Relaxed structures from a DFT study of the reaction O-H* + O-Zr(OH)3* → (O)2Zr(OH)2* + H2O (condensation; following O-H* + ZrCl4 → O-ZrCl3* + HCl and then O-ZrCl3* + H2O → O-ZrCl2(OH)* + HCl and then O-ZrCl2(OH)* + H2O → O-ZrCl(OH)2* + HCl and then O-ZrCl(OH)2* + H2O → O-Zr(OH)3* + HCl; the grafted Zr is bonded to two O and one OH of the surface) on hydroxylated monoclinic HfO2(-111), with 2.3 terminal OH and 2.3 bridging OH per nm²

They can include metastable forms and reference structures, such as a clean host or a free molecule. Learned potentials proposed many of the starting structures, and made any amorphous part.

A slab (Cl3H11Hf36O78Zr), relaxed in r2SCAN+rVV10 with the first 45 atoms held:
129
Lattice="11.8704 0 0 -4.9449 11.0328 0 0 0 25" pbc="T T F"
H 5.751 0.775 6.004
H 0.148 4.439 6
H 6.411 8.122 6.001
O 6.536 0.742 6.556
O 0.933 4.409 6.553
O 7.196 8.091 6.554
H 7.313 2.317 6.789
H 1.708 5.995 6.787
H -3.897 9.674 6.787
O 7.827 3.063 7.194
O 2.221 6.74 7.193
O -3.384 10.418 7.194
O 10.59 0.437 7.717
O 4.985 4.115 7.717
O -0.62 7.793 7.717
O 4.18 0.523 7.891
O -1.425 4.201 7.891
O 4.84 7.878 7.891
O 1.743 1.992 8.309
Hf 9.5 2.307 8.263
O 8.008 5.67 8.308
Hf 3.895 5.984 8.263
O 2.403 9.348 8.307
Hf -1.71 9.662 8.263
Hf 6.26 0.164 8.485
O 8.253 0.694 8.528
Hf 3.756 2.563 8.468
Hf 0.655 3.841 8.484
O 2.648 4.372 8.528
Hf -1.849 6.241 8.467
Hf 6.92 7.519 8.484
O -2.957 8.05 8.527
Hf 4.416 9.918 8.467
Hf 0.508 0.409 8.787
Hf 6.774 4.087 8.787
Hf 1.168 7.764 8.787
O 5.817 2.115 9.188
O 0.213 5.793 9.187
O 6.478 9.47 9.187
O -0.555 2.245 9.378
O 5.71 5.923 9.378
O 0.105 9.6 9.378
O 8.502 3.201 9.729
O 2.897 6.879 9.728
O -2.708 10.556 9.728
O 3.709 2.774 10.446
O -1.897 6.46 10.428
O 4.354 10.131 10.433
O 6.611 0.157 10.801
O 1.025 3.827 10.797
O 7.273 7.501 10.773
O 0.2 0.302 10.937
O 6.469 3.969 10.945
O 0.87 7.667 10.942
Hf 5.481 1.986 11.319
Hf -0.104 5.656 11.291
Hf 6.148 9.328 11.289
Hf -0.265 2.288 11.535
Hf 6.001 5.954 11.544
O 4.218 0.408 11.615
O -1.388 4.097 11.566
O 4.882 7.766 11.597
Hf 0.391 9.647 11.578
O 9.623 1.686 11.689
Hf 8.514 3.502 11.744
O 4.03 5.348 11.7
Hf 2.907 7.169 11.744
O -1.573 9.038 11.703
Hf -2.705 10.844 11.747
Hf 8.361 0.122 11.988
Hf 2.774 3.786 12.018
Hf -2.85 7.474 11.972
O 8.038 5.476 12.332
O 1.772 1.786 12.352
O 2.433 9.155 12.355
O 7.232 1.945 12.541
O 1.636 5.643 12.5
O -3.98 9.297 12.478
O -1.053 6.674 12.837
O 5.193 10.348 12.841
O 4.559 2.923 12.925
O -0.253 2.626 13.545
O 5.999 6.245 13.563
O 0.432 9.981 13.637
O 8.848 3.562 13.9
O 3.2 7.228 13.909
O -2.435 10.832 13.912
O 2.424 3.708 14.089
O -3.188 7.324 14.062
O 3.074 11.019 14.116
Hf 1.439 1.693 14.478
Hf 7.74 5.372 14.489
Hf 2.17 9.041 14.481
O 0.01 5.096 14.745
O 6.263 8.74 14.708
Hf 7.701 1.972 14.771
O 6.517 3.761 14.84
Hf 1.992 5.63 14.811
Hf -1.112 6.882 14.796
Hf -3.638 9.258 14.801
Hf 5.169 10.563 14.802
Hf 4.488 3.284 14.929
O 0.243 0.089 14.976
Hf -1.232 3.503 15.046
Hf 5.018 7.16 15.035
O 0.915 7.491 15.041
Hf -0.737 10.787 15.087
O 9.743 1.561 15.238
O 5.683 1.32 15.26
O -1.533 8.873 15.323
O 3.25 1.677 15.361
O 4.065 5.289 15.376
O -2.334 5.348 15.564
O 3.943 9.007 15.57
O 0.431 2.721 16.083
O 6.688 6.377 16.082
O 1.213 10.059 16.242
H 0.956 3.458 16.498
H 7.209 7.095 16.526
O 1.731 5.006 16.723
O 7.975 8.686 16.715
O 7.693 1.885 16.793
H 1.014 9.374 16.898
H 2.495 4.927 17.302
H -3.174 8.78 17.343
Zr 6.135 1.038 17.391
Cl -1.237 10.897 17.616
Cl 4.874 3.186 17.655
Cl 1.905 10.952 19.372

A slab (Cl2H12Hf36O79Zr), relaxed in r2SCAN+rVV10 with the first 45 atoms held:
130
Lattice="11.8704 0 0 -4.9449 11.0328 0 0 0 25" pbc="T T F"
H 5.751 0.775 6.004
H 0.148 4.439 6
H 6.411 8.122 6.001
O 6.536 0.742 6.556
O 0.933 4.409 6.553
O 7.196 8.091 6.554
H 7.313 2.317 6.789
H 1.708 5.995 6.787
H -3.897 9.674 6.787
O 7.827 3.063 7.194
O 2.221 6.74 7.193
O -3.384 10.418 7.194
O 10.59 0.437 7.717
O 4.985 4.115 7.717
O -0.62 7.793 7.717
O 4.18 0.523 7.891
O -1.425 4.201 7.891
O 4.84 7.878 7.891
O 1.743 1.992 8.309
Hf 9.5 2.307 8.263
O 8.008 5.67 8.308
Hf 3.895 5.984 8.263
O 2.403 9.348 8.307
Hf -1.71 9.662 8.263
Hf 6.26 0.164 8.485
O 8.253 0.694 8.528
Hf 3.756 2.563 8.468
Hf 0.655 3.841 8.484
O 2.648 4.372 8.528
Hf -1.849 6.241 8.467
Hf 6.92 7.519 8.484
O -2.957 8.05 8.527
Hf 4.416 9.918 8.467
Hf 0.508 0.409 8.787
Hf 6.774 4.087 8.787
Hf 1.168 7.764 8.787
O 5.817 2.115 9.188
O 0.213 5.793 9.187
O 6.478 9.47 9.187
O -0.555 2.245 9.378
O 5.71 5.923 9.378
O 0.105 9.6 9.378
O 8.502 3.201 9.729
O 2.897 6.879 9.728
O -2.708 10.556 9.728
O 3.708 2.771 10.446
O -1.897 6.46 10.429
O 4.356 10.133 10.433
O 6.61 0.155 10.802
O 1.023 3.829 10.794
O 7.274 7.502 10.774
O 0.2 0.302 10.936
O 6.468 3.97 10.946
O 0.869 7.665 10.943
Hf 5.483 1.984 11.319
Hf -0.104 5.657 11.292
Hf 6.147 9.33 11.289
Hf -0.268 2.289 11.532
Hf 6.002 5.955 11.544
O 4.22 0.407 11.624
O -1.389 4.099 11.567
O 4.883 7.765 11.597
Hf 0.392 9.644 11.584
O 9.623 1.687 11.688
Hf 8.512 3.501 11.745
O 4.031 5.347 11.699
Hf 2.908 7.167 11.743
O -1.576 9.038 11.7
Hf -2.703 10.844 11.746
Hf 8.361 0.123 11.989
Hf 2.773 3.787 12.015
Hf -2.85 7.473 11.973
O 1.767 1.787 12.347
O 8.037 5.477 12.335
O 2.443 9.152 12.348
O 7.232 1.946 12.535
O 1.635 5.641 12.5
O -3.98 9.298 12.481
O -1.052 6.677 12.84
O 5.196 10.349 12.843
O 4.553 2.922 12.926
O -0.26 2.628 13.542
O 6 6.246 13.565
O 0.436 9.948 13.637
O 8.839 3.563 13.904
O 3.2 7.22 13.908
O -2.437 10.841 13.913
O 2.422 3.704 14.086
O -3.183 7.328 14.065
O 3.074 11.015 14.114
Hf 1.427 1.695 14.468
Hf 7.739 5.371 14.492
Hf 2.172 9.033 14.472
O 0.007 5.095 14.749
O 6.265 8.742 14.718
Hf 7.685 1.968 14.783
Hf 1.991 5.624 14.811
Hf -1.111 6.887 14.799
Hf -3.637 9.261 14.795
Hf 5.164 10.565 14.804
Hf 4.484 3.27 14.926
O 6.513 3.769 14.865
O 0.24 0.091 14.982
Hf -1.241 3.501 15.044
Hf 5.017 7.157 15.037
O 0.918 7.483 15.049
Hf -0.735 10.802 15.094
O 5.672 1.328 15.197
O 9.74 1.562 15.245
O 3.21 1.684 15.403
O 4.066 5.281 15.382
O -1.54 8.881 15.358
O -2.335 5.353 15.567
O 3.945 9.002 15.569
O 0.423 2.721 16.085
O 6.688 6.383 16.088
O 1.23 10.027 16.236
H 0.95 3.465 16.487
H 7.206 7.106 16.524
O 1.732 4.995 16.724
O -3.891 8.713 16.725
O 7.655 1.817 16.786
H 0.986 9.326 16.858
O 4.093 0.017 17.205
H 2.507 4.915 17.289
H -3.126 8.727 17.306
H 3.388 0.631 17.445
Zr 6.092 0.949 17.396
Cl 4.819 3.099 17.689
Cl 1.75 10.941 19.454

A slab (Cl2H12Hf36O79Zr), relaxed in r2SCAN+rVV10 with the first 45 atoms held:
130
Lattice="11.8704 0 0 -4.9449 11.0328 0 0 0 25" pbc="T T F"
H 5.751 0.775 6.004
H 0.148 4.439 6
H 6.411 8.122 6.001
O 6.536 0.742 6.556
O 0.933 4.409 6.553
O 7.196 8.091 6.554
H 7.313 2.317 6.789
H 1.708 5.995 6.787
H -3.897 9.674 6.787
O 7.827 3.063 7.194
O 2.221 6.74 7.193
O -3.384 10.418 7.194
O 10.59 0.437 7.717
O 4.985 4.115 7.717
O -0.62 7.793 7.717
O 4.18 0.523 7.891
O -1.425 4.201 7.891
O 4.84 7.878 7.891
O 1.743 1.992 8.309
Hf 9.5 2.307 8.263
O 8.008 5.67 8.308
Hf 3.895 5.984 8.263
O 2.403 9.348 8.307
Hf -1.71 9.662 8.263
Hf 6.26 0.164 8.485
O 8.253 0.694 8.528
Hf 3.756 2.563 8.468
Hf 0.655 3.841 8.484
O 2.648 4.372 8.528
Hf -1.849 6.241 8.467
Hf 6.92 7.519 8.484
O -2.957 8.05 8.527
Hf 4.416 9.918 8.467
Hf 0.508 0.409 8.787
Hf 6.774 4.087 8.787
Hf 1.168 7.764 8.787
O 5.817 2.115 9.188
O 0.213 5.793 9.187
O 6.478 9.47 9.187
O -0.555 2.245 9.378
O 5.71 5.923 9.378
O 0.105 9.6 9.378
O 8.502 3.201 9.729
O 2.897 6.879 9.728
O -2.708 10.556 9.728
O 3.706 2.768 10.446
O -1.898 6.458 10.429
O 4.356 10.133 10.432
O 6.608 0.157 10.801
O 1.023 3.826 10.796
O 7.273 7.5 10.774
O 0.201 0.302 10.937
O 6.47 3.97 10.946
O 0.868 7.666 10.942
Hf 5.482 1.985 11.319
Hf -0.105 5.656 11.292
Hf 6.147 9.329 11.289
Hf -0.266 2.287 11.535
Hf 6.002 5.953 11.542
O 4.219 0.407 11.63
O -1.388 4.098 11.573
O 4.883 7.765 11.599
Hf 0.391 9.645 11.582
O 9.623 1.687 11.686
Hf 8.512 3.499 11.747
O 4.029 5.348 11.695
Hf 2.907 7.169 11.742
O -1.576 9.037 11.698
Hf -2.704 10.842 11.748
Hf 8.361 0.125 11.987
Hf 2.772 3.787 12.014
Hf -2.85 7.473 11.973
O 8.04 5.475 12.337
O 2.441 9.157 12.344
O 1.77 1.783 12.354
O 7.231 1.945 12.541
O 1.634 5.643 12.498
O -3.981 9.296 12.481
O -1.051 6.68 12.839
O 5.197 10.353 12.84
O 4.558 2.931 12.921
O -0.26 2.62 13.546
O 6 6.237 13.562
O 0.427 9.94 13.64
O 8.841 3.557 13.908
O 3.198 7.222 13.903
O -2.445 10.822 13.918
O 2.418 3.71 14.083
O -3.179 7.33 14.067
O 3.078 11.018 14.11
Hf 1.433 1.691 14.479
Hf 7.737 5.367 14.492
Hf 2.173 9.037 14.47
O 0.003 5.096 14.746
O 6.264 8.737 14.7
Hf 7.694 1.962 14.795
Hf 1.987 5.629 14.807
Hf -1.111 6.885 14.8
Hf -3.645 9.256 14.802
Hf 5.166 10.562 14.802
Hf 4.48 3.284 14.918
O 6.516 3.759 14.861
O 0.239 0.086 14.99
Hf -1.237 3.5 15.044
Hf 5.015 7.156 15.03
O 0.915 7.484 15.046
Hf -0.745 10.789 15.094
O 5.669 1.321 15.234
O 9.738 1.56 15.258
O 3.237 1.686 15.357
O 4.059 5.288 15.374
O -1.548 8.875 15.397
O -2.336 5.352 15.568
O 3.954 8.997 15.564
O 0.427 2.723 16.084
O 6.681 6.375 16.082
O 1.303 10.043 16.219
H 0.953 3.463 16.493
H 7.195 7.106 16.515
O 1.729 5.005 16.723
O 7.937 8.678 16.724
O 7.649 1.821 16.807
H 1.182 9.356 16.889
O 4.033 0.02 17.178
H 2.504 4.913 17.285
H -3.188 8.679 17.329
Zr 6.035 1.022 17.372
Cl 4.82 3.183 17.664
H -0.942 10.288 17.761
Cl 1.503 10.803 19.384

A slab (Cl2H12Hf36O79Zr), relaxed in r2SCAN+rVV10 with the first 45 atoms held:
130
Lattice="11.8704 0 0 -4.9449 11.0328 0 0 0 25" pbc="T T F"
H 5.751 0.775 6.004
H 0.148 4.439 6
H 6.411 8.122 6.001
O 6.536 0.742 6.556
O 0.933 4.409 6.553
O 7.196 8.091 6.554
H 7.313 2.317 6.789
H 1.708 5.995 6.787
H -3.897 9.674 6.787
O 7.827 3.063 7.194
O 2.221 6.74 7.193
O -3.384 10.418 7.194
O 10.59 0.437 7.717
O 4.985 4.115 7.717
O -0.62 7.793 7.717
O 4.18 0.523 7.891
O -1.425 4.201 7.891
O 4.84 7.878 7.891
O 1.743 1.992 8.309
Hf 9.5 2.307 8.263
O 8.008 5.67 8.308
Hf 3.895 5.984 8.263
O 2.403 9.348 8.307
Hf -1.71 9.662 8.263
Hf 6.26 0.164 8.485
O 8.253 0.694 8.528
Hf 3.756 2.563 8.468
Hf 0.655 3.841 8.484
O 2.648 4.372 8.528
Hf -1.849 6.241 8.467
Hf 6.92 7.519 8.484
O -2.957 8.05 8.527
Hf 4.416 9.918 8.467
Hf 0.508 0.409 8.787
Hf 6.774 4.087 8.787
Hf 1.168 7.764 8.787
O 5.817 2.115 9.188
O 0.213 5.793 9.187
O 6.478 9.47 9.187
O -0.555 2.245 9.378
O 5.71 5.923 9.378
O 0.105 9.6 9.378
O 8.502 3.201 9.729
O 2.897 6.879 9.728
O -2.708 10.556 9.728
O 3.708 2.773 10.446
O -1.898 6.465 10.431
O 4.357 10.131 10.431
O 6.609 0.155 10.8
O 1.023 3.831 10.794
O 7.276 7.502 10.776
O 0.2 0.302 10.937
O 6.469 3.971 10.946
O 0.868 7.665 10.944
Hf 5.481 1.984 11.319
Hf -0.106 5.658 11.293
Hf 6.151 9.328 11.287
Hf -0.266 2.29 11.532
Hf 6.003 5.955 11.543
O 4.218 0.407 11.62
O -1.389 4.098 11.564
O 4.885 7.764 11.597
Hf 0.391 9.645 11.585
O 9.624 1.685 11.688
Hf 8.513 3.498 11.743
O 4.033 5.347 11.7
Hf 2.908 7.167 11.742
O -1.576 9.038 11.706
Hf -2.705 10.844 11.748
Hf 8.359 0.122 11.984
Hf 2.773 3.787 12.015
Hf -2.85 7.475 11.983
O 1.768 1.789 12.345
O 8.04 5.476 12.335
O 2.444 9.151 12.345
O 7.232 1.946 12.532
O 1.635 5.642 12.502
O -3.982 9.299 12.487
O -1.059 6.671 12.845
O 5.195 10.344 12.836
O 4.554 2.921 12.926
O -0.257 2.631 13.542
O 6.005 6.247 13.566
O 0.446 9.962 13.634
O 8.842 3.56 13.899
O 3.206 7.221 13.907
O -2.441 10.853 13.916
O 2.426 3.704 14.087
O -3.195 7.325 14.083
O 3.077 11.016 14.109
Hf 1.432 1.697 14.469
Hf 7.748 5.363 14.484
Hf 2.172 9.035 14.471
O 6.267 8.744 14.742
Hf 7.685 1.967 14.78
O 0.012 5.092 14.756
Hf 1.993 5.624 14.814
Hf -1.11 6.884 14.806
Hf -3.624 9.271 14.811
Hf 5.162 10.567 14.791
Hf 4.486 3.267 14.927
O 6.514 3.769 14.861
O 0.234 0.096 14.974
Hf -1.238 3.499 15.046
Hf 5.016 7.158 15.028
O 0.923 7.481 15.045
Hf -0.733 10.801 15.096
O 5.674 1.332 15.196
O 9.742 1.56 15.244
O -1.525 8.873 15.304
O 3.212 1.685 15.409
O 4.072 5.283 15.385
O -2.336 5.342 15.568
O 3.946 9.005 15.57
O 0.424 2.717 16.09
O 6.696 6.375 16.097
O 1.242 10.028 16.232
H 0.951 3.461 16.491
H 7.247 7.04 16.553
O 1.74 4.989 16.726
O 7.659 1.82 16.781
O -3.759 8.921 16.777
H 0.982 9.333 16.854
O -0.821 11.031 17.201
H 2.517 4.907 17.287
Zr 6.096 0.953 17.397
H 7.412 9.222 17.361
H 3.375 0.532 17.489
Cl 4.825 3.102 17.691
Cl 1.78 10.961 19.456

A slab (Cl2H12Hf36O79Zr), relaxed in r2SCAN+rVV10 with the first 45 atoms held:
130
Lattice="11.8704 0 0 -4.9449 11.0328 0 0 0 25" pbc="T T F"
H 5.751 0.775 6.004
H 0.148 4.439 6
H 6.411 8.122 6.001
O 6.536 0.742 6.556
O 0.933 4.409 6.553
O 7.196 8.091 6.554
H 7.313 2.317 6.789
H 1.708 5.995 6.787
H -3.897 9.674 6.787
O 7.827 3.063 7.194
O 2.221 6.74 7.193
O -3.384 10.418 7.194
O 10.59 0.437 7.717
O 4.985 4.115 7.717
O -0.62 7.793 7.717
O 4.18 0.523 7.891
O -1.425 4.201 7.891
O 4.84 7.878 7.891
O 1.743 1.992 8.309
Hf 9.5 2.307 8.263
O 8.008 5.67 8.308
Hf 3.895 5.984 8.263
O 2.403 9.348 8.307
Hf -1.71 9.662 8.263
Hf 6.26 0.164 8.485
O 8.253 0.694 8.528
Hf 3.756 2.563 8.468
Hf 0.655 3.841 8.484
O 2.648 4.372 8.528
Hf -1.849 6.241 8.467
Hf 6.92 7.519 8.484
O -2.957 8.05 8.527
Hf 4.416 9.918 8.467
Hf 0.508 0.409 8.787
Hf 6.774 4.087 8.787
Hf 1.168 7.764 8.787
O 5.817 2.116 9.188
O 0.213 5.793 9.187
O 6.478 9.47 9.187
O -0.556 2.245 9.378
O 5.71 5.923 9.378
O 0.104 9.6 9.378
O 8.502 3.201 9.728
O 2.897 6.879 9.728
O -2.708 10.556 9.728
O 3.707 2.771 10.446
O -1.898 6.46 10.429
O 4.356 10.133 10.433
O 6.609 0.155 10.802
O 1.023 3.829 10.794
O 7.274 7.502 10.774
O 0.2 0.302 10.936
O 6.469 3.97 10.946
O 0.869 7.665 10.943
Hf 5.482 1.984 11.319
Hf -0.104 5.657 11.292
Hf 6.147 9.33 11.289
Hf -0.268 2.289 11.532
Hf 6.002 5.955 11.544
O 4.219 0.407 11.624
O -1.389 4.099 11.567
O 4.883 7.765 11.597
Hf 0.391 9.644 11.584
O 9.622 1.686 11.687
Hf 8.512 3.501 11.745
O 4.031 5.347 11.698
Hf 2.908 7.167 11.742
O -1.576 9.038 11.7
Hf -2.703 10.844 11.746
Hf 8.361 0.123 11.989
Hf 2.773 3.787 12.015
Hf -2.85 7.473 11.973
O 1.767 1.787 12.347
O 8.037 5.477 12.335
O 2.443 9.152 12.348
O 7.232 1.946 12.535
O 1.635 5.641 12.5
O -3.98 9.298 12.482
O -1.052 6.677 12.84
O 5.196 10.35 12.842
O 4.553 2.923 12.926
O -0.26 2.628 13.542
O 5.999 6.245 13.565
O 0.435 9.948 13.637
O 8.838 3.563 13.903
O 3.2 7.22 13.908
O -2.438 10.841 13.913
O 2.422 3.704 14.086
O -3.183 7.328 14.065
O 3.074 11.015 14.114
Hf 1.427 1.695 14.468
Hf 7.738 5.371 14.492
Hf 2.172 9.033 14.472
O 0.007 5.095 14.749
O 6.265 8.741 14.718
Hf 7.684 1.967 14.783
Hf 1.99 5.624 14.811
Hf -1.111 6.887 14.799
Hf -3.637 9.261 14.795
Hf 5.164 10.564 14.804
Hf 4.484 3.27 14.926
O 6.513 3.769 14.865
O 0.24 0.091 14.982
Hf -1.241 3.501 15.044
Hf 5.017 7.157 15.037
O 0.917 7.483 15.05
Hf -0.736 10.802 15.094
O 5.672 1.328 15.197
O 9.74 1.562 15.245
O 3.209 1.684 15.403
O 4.066 5.281 15.382
O -1.54 8.881 15.358
O -2.336 5.353 15.567
O 3.945 9.002 15.569
O 0.423 2.72 16.085
O 6.688 6.383 16.088
O 1.229 10.027 16.236
H 0.95 3.464 16.488
H 7.206 7.107 16.523
O 1.731 4.995 16.724
O -3.892 8.712 16.724
O 7.655 1.816 16.785
H 0.985 9.326 16.858
O 4.093 0.017 17.205
H 2.505 4.917 17.29
H -3.127 8.726 17.306
H 3.389 0.631 17.446
Zr 6.092 0.948 17.396
Cl 4.82 3.099 17.688
Cl 1.748 10.945 19.457

A slab (Cl2H12Hf36O79Zr), relaxed in r2SCAN+rVV10 with the first 45 atoms held:
130
Lattice="11.8704 0 0 -4.9449 11.0328 0 0 0 27.5" pbc="T T F"
H 5.751 0.775 6.004
H 0.148 4.439 6
H 6.411 8.122 6.001
O 6.536 0.742 6.556
O 0.933 4.409 6.553
O 7.196 8.091 6.554
H 7.313 2.317 6.789
H 1.708 5.995 6.787
H -3.897 9.674 6.787
O 7.827 3.063 7.194
O 2.221 6.74 7.193
O -3.384 10.418 7.194
O 10.59 0.437 7.717
O 4.985 4.115 7.717
O -0.62 7.793 7.717
O 4.18 0.523 7.891
O -1.425 4.201 7.891
O 4.84 7.878 7.891
O 1.743 1.992 8.309
Hf 9.5 2.307 8.263
O 8.008 5.67 8.308
Hf 3.895 5.984 8.263
O 2.403 9.348 8.307
Hf -1.71 9.662 8.263
Hf 6.26 0.164 8.485
O 8.253 0.694 8.528
Hf 3.756 2.563 8.468
Hf 0.655 3.841 8.484
O 2.648 4.372 8.528
Hf -1.849 6.241 8.467
Hf 6.92 7.519 8.484
O -2.957 8.05 8.527
Hf 4.416 9.918 8.467
Hf 0.508 0.409 8.787
Hf 6.774 4.087 8.787
Hf 1.168 7.764 8.787
O 5.817 2.116 9.188
O 0.213 5.793 9.187
O 6.478 9.47 9.187
O -0.556 2.245 9.378
O 5.71 5.923 9.378
O 0.104 9.6 9.378
O 8.502 3.201 9.728
O 2.897 6.879 9.728
O -2.708 10.556 9.728
O 3.707 2.771 10.446
O -1.898 6.46 10.428
O 4.356 10.133 10.433
O 6.609 0.155 10.802
O 1.023 3.829 10.794
O 7.274 7.502 10.774
O 0.2 0.302 10.936
O 6.469 3.97 10.946
O 0.869 7.665 10.943
Hf 5.482 1.984 11.319
Hf -0.104 5.657 11.292
Hf 6.147 9.329 11.289
Hf -0.268 2.289 11.532
Hf 6.002 5.955 11.544
O 4.22 0.407 11.624
O -1.389 4.099 11.567
O 4.883 7.765 11.597
Hf 0.392 9.644 11.584
O 9.623 1.686 11.688
Hf 8.512 3.501 11.745
O 4.031 5.347 11.699
Hf 2.908 7.167 11.742
O -1.576 9.038 11.7
Hf -2.704 10.844 11.746
Hf 8.361 0.123 11.989
Hf 2.773 3.787 12.015
Hf -2.85 7.473 11.973
O 1.767 1.787 12.347
O 8.037 5.477 12.335
O 2.443 9.152 12.348
O 7.232 1.946 12.535
O 1.635 5.641 12.5
O -3.98 9.298 12.481
O -1.052 6.678 12.839
O 5.196 10.349 12.843
O 4.554 2.922 12.926
O -0.26 2.628 13.542
O 5.999 6.246 13.565
O 0.436 9.948 13.637
O 8.839 3.563 13.903
O 3.2 7.22 13.908
O -2.438 10.841 13.913
O 2.422 3.704 14.086
O -3.183 7.328 14.065
O 3.074 11.015 14.114
Hf 1.427 1.695 14.468
Hf 7.739 5.371 14.492
Hf 2.172 9.033 14.472
O 0.007 5.095 14.749
O 6.265 8.741 14.718
Hf 7.685 1.968 14.783
Hf 1.991 5.624 14.81
Hf -1.11 6.887 14.799
Hf -3.637 9.261 14.795
Hf 5.164 10.564 14.804
Hf 4.484 3.27 14.926
O 6.513 3.769 14.865
O 0.24 0.091 14.982
Hf -1.241 3.502 15.044
Hf 5.017 7.157 15.037
O 0.918 7.483 15.049
Hf -0.736 10.802 15.094
O 5.672 1.328 15.197
O 9.74 1.562 15.245
O 3.21 1.684 15.403
O 4.066 5.281 15.382
O -1.54 8.881 15.358
O -2.336 5.353 15.567
O 3.945 9.002 15.569
O 0.423 2.721 16.085
O 6.688 6.383 16.088
O 1.229 10.027 16.236
H 0.95 3.465 16.487
H 7.206 7.107 16.523
O 1.731 4.994 16.724
O -3.892 8.712 16.724
O 7.655 1.817 16.785
H 0.986 9.327 16.859
O 4.093 0.018 17.205
H 2.505 4.915 17.29
H -3.127 8.725 17.306
H 3.389 0.632 17.445
Zr 6.092 0.949 17.395
Cl 4.82 3.099 17.688
Cl 1.752 10.94 19.453

A slab (ClH13Hf36O80Zr), relaxed in r2SCAN+rVV10 with the first 45 atoms held:
131
Lattice="11.8704 0 0 -4.9449 11.0328 0 0 0 27.5" pbc="T T F"
H 5.751 0.775 6.004
H 0.148 4.439 6
H 6.411 8.122 6.001
O 6.536 0.742 6.556
O 0.933 4.409 6.553
O 7.196 8.091 6.554
H 7.313 2.317 6.789
H 1.708 5.995 6.787
H -3.897 9.674 6.787
O 7.827 3.063 7.194
O 2.221 6.74 7.193
O -3.384 10.418 7.194
O 10.59 0.437 7.717
O 4.985 4.115 7.717
O -0.62 7.793 7.717
O 4.18 0.523 7.891
O -1.425 4.201 7.891
O 4.84 7.878 7.891
O 1.743 1.992 8.309
Hf 9.5 2.307 8.263
O 8.008 5.67 8.308
Hf 3.895 5.984 8.263
O 2.403 9.348 8.307
Hf -1.71 9.662 8.263
Hf 6.26 0.164 8.485
O 8.253 0.694 8.528
Hf 3.756 2.563 8.468
Hf 0.655 3.841 8.484
O 2.648 4.372 8.528
Hf -1.849 6.241 8.467
Hf 6.92 7.519 8.484
O -2.957 8.05 8.527
Hf 4.416 9.918 8.467
Hf 0.508 0.409 8.787
Hf 6.774 4.087 8.787
Hf 1.168 7.764 8.787
O 5.817 2.116 9.188
O 0.213 5.793 9.187
O 6.478 9.47 9.187
O -0.556 2.245 9.378
O 5.71 5.923 9.378
O 0.104 9.6 9.378
O 8.502 3.201 9.728
O 2.897 6.879 9.728
O -2.708 10.556 9.728
O 3.704 2.77 10.445
O -1.897 6.459 10.429
O 4.356 10.131 10.432
O 6.609 0.151 10.804
O 1.025 3.83 10.797
O 7.273 7.502 10.774
O 0.201 0.302 10.936
O 6.468 3.972 10.944
O 0.87 7.663 10.943
Hf 5.476 1.987 11.325
Hf -0.102 5.655 11.293
Hf 6.148 9.329 11.288
Hf -0.266 2.29 11.531
Hf 6.001 5.955 11.543
O 4.219 0.403 11.628
O -1.388 4.099 11.566
O 4.882 7.765 11.599
Hf 0.393 9.641 11.583
O 9.625 1.686 11.688
Hf 8.513 3.502 11.741
O 4.03 5.35 11.699
Hf 2.907 7.167 11.745
O -1.578 9.037 11.696
Hf -2.704 10.844 11.745
Hf 8.362 0.12 11.986
Hf 2.78 3.785 12.023
Hf -2.849 7.473 11.972
O 8.035 5.479 12.334
O 1.766 1.788 12.351
O 2.444 9.15 12.355
O 7.237 1.948 12.527
O 1.634 5.642 12.509
O -3.982 9.297 12.483
O -1.051 6.677 12.842
O 5.198 10.347 12.843
O 4.547 2.922 12.921
O -0.26 2.633 13.543
O 5.995 6.249 13.568
O 0.428 9.924 13.636
O 8.842 3.567 13.898
O 3.197 7.218 13.917
O -2.442 10.839 13.909
O 2.428 3.711 14.099
O -3.185 7.329 14.065
O 3.075 11.014 14.108
Hf 1.423 1.694 14.469
Hf 7.738 5.371 14.485
Hf 2.165 9.041 14.485
O 6.264 8.741 14.729
Hf 7.682 1.971 14.76
O 0.006 5.098 14.758
Hf 1.987 5.627 14.819
Hf -1.112 6.887 14.801
Hf -3.64 9.26 14.793
Hf 5.161 10.566 14.803
O 6.511 3.779 14.85
O 0.238 0.09 14.985
Hf 4.474 3.267 14.957
Hf -1.244 3.501 15.044
Hf 5.011 7.159 15.037
O 5.662 1.322 15.117
O 0.916 7.487 15.068
Hf -0.737 10.8 15.081
O 9.736 1.561 15.243
O 3.197 1.678 15.411
O 4.065 5.291 15.43
O -1.545 8.88 15.362
O -2.339 5.353 15.569
O 3.943 9.006 15.576
O 0.416 2.718 16.088
O 6.681 6.372 16.103
O 1.229 10.086 16.246
H 0.942 3.464 16.488
H 7.203 7.103 16.52
O 1.718 4.986 16.734
O -3.89 8.703 16.726
O 7.625 1.872 16.763
H 0.966 9.399 16.875
O 4.072 0.032 17.194
O 4.924 2.954 17.153
Zr 5.981 1.132 17.343
H 2.502 4.908 17.285
H -3.112 8.707 17.29
H 3.319 0.583 17.437
H 5.38 3.736 17.49
Cl 6.351 0.6 19.646
